At the r²SCAN with HSE06 band edges level, a hydrogen interstitial in TaCoSr₂O₆ (Fm3̄m, cubic) shows a full width at half maximum of the emission band at 300 K for hole capture at charge 0 of 0.60 eV.
At the r²SCAN with HSE06 band edges level, substitutional iron on the magnesium site in MoMg₃N₄ (Pmn2₁, orthorhombic) (crystallographic site 4b, atomic coordinates (0.25, 0.33, 0.5)) shows a full width at half maximum of the emission band at 300 K for hole capture at charge 0 of 0.46 eV.
According to r²SCAN with HSE06 band edges, substitutional holmium on the gallium site in Al₃GaN₄ (Cm, monoclinic) has a FWHM at 300 K of the luminescence from electron capture by a centre of charge +1 of 0.49 eV.
According to r²SCAN with HSE06 band edges, a vacant strontium site in TaInSr₂O₆ (P2₁/c, monoclinic) has a FWHM at 300 K of the luminescence from electron capture by a centre of charge -1 of 0.69 eV.
At the r²SCAN+rVV10 with HSE06 band edges level, the cadmium self-interstitial in ZnCdSe₂ (Pmn2₁, orthorhombic) (remark: further charges may be stable) shows a full width at half maximum of the emission band at 300 K for hole capture at charge +1 of 0.34 eV.
At the r²SCAN+rVV10 with HSE06 band edges level, interstitial H in Ba(AsF6)2 (P1) (remark: further charges may be stable) shows a full width at half maximum of the emission band at 300 K for hole capture at charge -1 of 0.82 eV.
According to r²SCAN with HSE06 band edges, the gallium self-interstitial in monoclinic Ga₂CaO₄ (remark: further charges may be stable) has a full width at half maximum of the emission band at 300 K for hole capture at charge +1 of 0.71 eV.
According to r²SCAN with HSE06 band edges, substitutional nitrogen on the oxygen site in calcite-type ScBO₃ (R3̄c, rhombohedral) (remark: further charges may be stable) has a FWHM at 300 K of the luminescence from electron capture by a centre of charge 0 of 0.79 eV.
According to r²SCAN+rVV10 with HSE06 band edges, Zr on La's site in KLaS2 (R-3m) (remark: further charges may be stable) has a full width at half maximum of the emission band at 300 K for hole capture at charge 0 of 0.37 eV.
At the r²SCAN with HSE06 band edges level, substitutional nitrogen on the oxygen site in Pt₂Ba₅O₉ (P321, trigonal) (3f position, fractional coordinates 0.15, 0, 0.5) shows a FWHM at 300 K of the luminescence from electron capture by a centre of charge 0 of 0.49 eV.
At the r²SCAN with HSE06 band edges level, the phosphorus self-interstitial in cubic Mg₃P₂ (remark: further charges may be stable) shows a FWHM at 300 K of the luminescence from electron capture by a centre of charge +3 of 0.42 eV.
At the r²SCAN with HSE06 band edges level, substitutional phosphorus on the silicon site in α-Si₃N₄ (6c position, (x, y, z) = (0.09, 0.83, 0.29)) (remark: further charges may be stable) shows a full width at half maximum of the emission band at 300 K for hole capture at charge -1 of 0.93 eV.
According to r²SCAN with HSE06 band edges, a germanium-on-tellurium antisite defect in MgGeTeO₆ (P3̄1c, trigonal) (remark: further charges may be stable) has a FWHM at 300 K of the luminescence from electron capture by a centre of charge -1 of 0.70 eV.
According to r²SCAN with HSE06 band edges, a vacant oxygen site in ZnCaO₂ (Pna2₁, orthorhombic) (crystallographic site 4a located at 0.1, 0.14, 0.45) (remark: further charges may be stable) has a full width at half maximum of the emission band at 300 K for hole capture at charge +1 of 0.58 eV.
According to DD-RSH-CAM, substitutional boron on the silicon site in 8H-SiC (on the 2b lattice site, (x, y, z) = (1/3, 2/3, 0.75)) (remark: further charges may be stable) has a FWHM at 300 K of the luminescence from electron capture by a centre of charge 0 of 0.69 eV.
According to r²SCAN with HSE06 band edges, a vacant oxygen site in TaLi₅O₅ (C2/m, monoclinic) (on the 4i (0.16, 0, 0.82) site) has a full width at half maximum of the emission band at 300 K for hole capture at charge +1 of 0.74 eV.
At the r²SCAN with HSE06 band edges level, substitutional bismuth on the titanium site in anatase (TiO₂) shows a full width at half maximum of the emission band at 300 K for hole capture at charge -1 of 0.58 eV.
At the hybrid DFT (HSE06) level, the nitrogen self-interstitial in Al₇BN₈ (Cm, monoclinic) shows a full width at half maximum of the emission band at 300 K for hole capture at charge -1 of 0.81 eV.
According to r²SCAN with HSE06 band edges, S on Al's site in MgAl2S4 (Pnma) (site 4c at 0.41 0.25 0.91) has a FWHM at 300 K of the luminescence from electron capture by a centre of charge 0 of 0.43 eV.
At the r²SCAN with HSE06 band edges level, Mg on Er's site in ErPO4 (I41/amd) (remark: further charges may be stable) shows a FWHM at 300 K of the luminescence from electron capture by a centre of charge 0 of 0.79 eV.
At the r²SCAN with HSE06 band edges level, substitutional carbon on the zirconium site in ferroelectric orthorhombic ZrO₂ (remark: further charges may be stable) shows a FWHM at 300 K of the luminescence from electron capture by a centre of charge +1 of 0.68 eV.
According to r²SCAN with HSE06 band edges, S on Ga's site in defect chalcopyrite ZnGa2S4 (I-4) (site 2c at 0 0.5 0.25) (remark: further charges may be stable) has a FWHM at 300 K of the luminescence from electron capture by a centre of charge 0 of 0.37 eV.
According to r²SCAN+rVV10 with HSE06 band edges, the strontium self-interstitial in ZnSr₂P₂ (Cmc2₁, orthorhombic) (remark: further charges may be stable) has a full width at half maximum of the emission band at 300 K for hole capture at charge +1 of 0.36 eV.
At the r²SCAN with HSE06 band edges level, N on O's site in ilmenite-type ZnTiO3 (R-3) (remark: further charges may be stable) shows a FWHM at 300 K of the luminescence from electron capture by a centre of charge 0 of 0.65 eV.